| Formula | Case | Theory | Remark | avg. bond distance for K [angstrom] | Shortest K bond length [angstrom] | K effective coordination number | Maximum deviation of potassium from its ideal crystallographic position [angstrom] | avg. bond distance for Ta [angstrom] | Shortest Ta bond length [angstrom] |
|---|---|---|---|---|---|---|---|---|---|
| perovskite-phase KTaO3 with Nb occupying 4 of the Ta sites in 8 formula units | one SQS realization, σ = 0, space group Cc | r2SCAN+rVV10 | not checked against measurements | 2.821 | 2.770 | 11.9 | 0.06 | 1.990 | 1.934 |